Task: estimate the GGA-PBE result for Th3Sn(111) (space group Pm-3m).
Answer: surface formation energy 1.0 J/m2

Q: What does r2SCAN+rVV10 give for BaTlGeH(01-11) (space group P3m1) (remark: may be polar)?
A: The surface formation energy is 0.8 J/m2.

Task: estimate the r2SCAN+D4 result for the (10-17) surface of yttrium triiodide (YI3) (space group R-3).
Answer: surface formation energy 0.2 J/m2

Q: What does r²SCAN give for the (0001) surface of BaPtCu (space group P63/mmc)?
A: The surface formation energy is 0.9 J/m2.

Task: estimate the GGA-PBE result for CeRh(010) (space group Cmcm).
Answer: surface formation energy 0.8 J/m2

Q: What does r2SCAN+rVV10 give for La2In(10-12) (space group P63/mmc)?
A: The surface formation energy is 0.9 J/m2.

Q: What does r²SCAN give for RbLaCu2Sb2(0001) (space group P-3m1) (another cut)?
A: The surface formation energy is 0.6 J/m2.

Task: estimate the GGA-PBE result for BaAg2Ge2(110) (space group I4/mmm).
Answer: surface formation energy 0.7 J/m2

Task: estimate the r²SCAN result for YAgSn2(110) (space group P4/mmm).
Answer: surface formation energy 0.9 J/m2

Task: estimate the r²SCAN result for AcGaGe(112) (space group Imma).
Answer: surface formation energy 0.8 J/m2

Task: estimate the r²SCAN result for BaPtP(100) (space group P213).
Answer: surface formation energy 0.8 J/m2

Task: estimate the r²SCAN result for Ir2AlSi(001) (space group I4/mmm) (another cut).
Answer: surface formation energy 2.2 J/m2

Task: estimate the r²SCAN result for TiPt2H(001) (space group I-4m2).
Answer: surface formation energy 0.8 J/m2

Task: estimate the r2SCAN+rVV10 result for the (001) surface of KAcRh4As4 (space group P4/mmm).
Answer: surface formation energy 0.5 J/m2

Q: What does r²SCAN give for PbLa2F2(01-11) (space group P-3m1)?
A: The surface formation energy is 0.5 J/m2.

Q: What does r²SCAN give for YbCuSb(10-12) (space group P63/mmc)?
A: The surface formation energy is 0.8 J/m2.

Q: What does r2SCAN+D4 give for the (0001) surface of ZrNBr (space group R-3m)?
A: The surface formation energy is 0.1 J/m2.

Task: estimate the r2SCAN+rVV10 result for HfSeS(130) (space group I4/m) (remark: perhaps lowered by a distortion).
Answer: surface formation energy 0.5 J/m2

Task: estimate the r²SCAN result for La3Mg3Ni2Au(121) (space group Pnma) (no spin).
Answer: surface formation energy 1.0 J/m2

Q: What does r2SCAN+rVV10 give for TiNiAs(110) (space group F-43m) (no spin)?
A: The surface formation energy is 1.4 J/m2.

Q: What does r2SCAN+rVV10 give for the (10-10) surface of Ba2Sb (space group P63/mmc)?
A: The surface formation energy is 0.5 J/m2.

Task: estimate the r2SCAN+rVV10 result for Y2HgS4(111) (space group Fd-3m).
Answer: surface formation energy 0.7 J/m2

Task: estimate the r²SCAN result for the (100) surface of platinum diphosphide (PtP2) (space group Pnnm).
Answer: surface formation energy 1.6 J/m2

Task: estimate the GGA-PBE result for Sr2Pt2Cd(001) (space group Immm).
Answer: surface formation energy 0.6 J/m2

Q: What does r²SCAN give for Ti2IrCuSn2(211) (space group I-42d) (remark: may be polar)?
A: The surface formation energy is 1.9 J/m2.

Task: estimate the r2SCAN+rVV10 result for the (001) surface of CsPt5GaPb2 (space group P4/mmm).
Answer: surface formation energy 0.4 J/m2

Task: estimate the r2SCAN+rVV10 result for LiGaGe(111) (space group F-43m) (remark: may be polar).
Answer: surface formation energy 0.9 J/m2

Q: What does r2SCAN+rVV10 give for the (111) surface of Ta2MoSn (space group Fm-3m) (remark: perhaps lowered by a distortion)?
A: The surface formation energy is 1.8 J/m2.

Task: estimate the r2SCAN+rVV10 result for the (0001) surface of KBaSrPt (space group P3m1).
Answer: surface formation energy 0.2 J/m2

Q: What does r2SCAN+rVV10 give for MgGaCl3(11-29) (space group R-3) (remark: perhaps lowered by a distortion)?
A: The surface formation energy is 0.2 J/m2.

Q: What does r²SCAN give for the (010) surface of ZnMo6S8 (space group P1)?
A: The surface formation energy is 0.4 J/m2.

Task: estimate the r²SCAN result for the (001) surface of Th2Ge (space group I4/mcm).
Answer: surface formation energy 1.3 J/m2